Ba4SiI4 (space group C2/m) / GGA-PBEsol / mean first-shell distance at the I site: 3.540 Å
monoclinic C$_{5}$H$_{5}$I$_{3}$GaN (space group P2$_{1}$/c, #14) / rVV10 / mean first-shell distance at the I site: 2.570 Å
monoclinic C$_{9}$H$_{14}$I$_{6}$N$_{2}$O$_{4}$ (space group P2$_{1}$, #4) / rVV10 / mean first-shell distance at the I site: 2.218 Å
monoclinic C$_{18}$H$_{10}$I$_{2}$N$_{2}$O$_{4}$ (space group P2$_{1}$/c, #14) / rVV10 / mean first-shell distance at the I site: 2.120 Å
C8H2I4O4 (space group C2/m) / rVV10 / mean first-shell distance at the I site: 2.117 Å
monoclinic C$_{3}$IN (space group P2$_{1}$/m, #11) / HSE06+D3 / mean first-shell distance at the I site: 1.970 Å